DFT results

* 2H-WTe2: r2SCAN+D4 density 9.38 g/cm³, energy above competing phases 31 meV/atom; vs observed: WTe2 (orthorhombic, Pmn21): density = 9.49 g/cm³
* cubic La3In5O12 (Ia-3d, cubic): r2SCAN+rVV10 density 6.64 g/cm³, energy above competing phases 58 meV/atom, cohesive energy 5.57 eV/atom
* triclinic Hg3WO6 (P-1, triclinic): r2SCAN+rVV10 density 9.98 g/cm³, energy above competing phases 45 meV/atom, cohesive energy 3.95 eV/atom
* hexagonal CsZnP (P63/mmc, hexagonal): r2SCAN meta-GGA density 4.48 g/cm³, energy above competing phases -69 meV/atom, cohesive energy 2.38 eV/atom
* cubic Ca3N2 (Ia-3, cubic): r2SCAN meta-GGA density 2.66 g/cm³, energy above competing phases -63 meV/atom, cohesive energy 4.12 eV/atom; vs observed: density = 2.63 g/cm³ (cubic, X-ray)
* CaLa2CoO6 (R-3): r2SCAN+U density 6.13 g/cm³, energy above competing phases 43 meV/atom
* rhombohedral CaGa2N2 (R-3m, rhombohedral): r2SCAN meta-GGA density 5.22 g/cm³, energy above competing phases 15 meV/atom, cohesive energy 4.23 eV/atom
* hexagonal Zr10Al3Sb3 (P-62m, hexagonal): r2SCAN meta-GGA density 6.50 g/cm³, energy above competing phases 29 meV/atom, cohesive energy 5.36 eV/atom, states at Fermi level 0.46 per eV per atom
* monoclinic InTa3O9 (P21/m, monoclinic): r2SCAN meta-GGA density 8.49 g/cm³, energy above competing phases 55 meV/atom, cohesive energy 6.81 eV/atom
* Bi2NiO6 (P312): r2SCAN+U density 8.17 g/cm³, energy above competing phases 92 meV/atom
* Sc2SiTe (R-3m): HSE06 hybrid DFT density 4.44 g/cm³, energy above competing phases 42 meV/atom
* cubic In2GaS4 (Fd-3m, cubic): r2SCAN meta-GGA density 4.57 g/cm³, cohesive energy 3.45 eV/atom, states at Fermi level 0.256 per eV per atom
* CaLa2Cu2O6 (I4/mmm): r2SCAN+U density 6.37 g/cm³, energy above competing phases 11 meV/atom
* Mo (Im-3m): r2SCAN meta-GGA density 10.19 g/cm³, energy above competing phases 2 meV/atom, cohesive energy 5.63 eV/atom, states at Fermi level 0.55 per eV per atom; vs observed: density = 10.2 g/cm³ (cubic), cohesive energy = 6.88 eV per atom
* orthorhombic TaRhP (Pnma, orthorhombic): r2SCAN meta-GGA density 12.40 g/cm³, energy above competing phases 35 meV/atom, cohesive energy 6.42 eV/atom, states at Fermi level 0.56 per eV per atom
* orthorhombic Ca2IrO5 (Pnma, orthorhombic): r2SCAN meta-GGA density 5.84 g/cm³, energy above competing phases 63 meV/atom, cohesive energy 5.22 eV/atom